First-principles data

Within GLLB-SC, tetragonal Zr3GeO8 in I-42m (at a pressure of 1.5 GPa) (remark: doubtful) is found to have a conduction-band effective mass of 1.40 mₑ.
Within HSE06, monoclinic GaRb6BAs4 in C2 is found to have a conduction-band effective mass of 0.34 mₑ.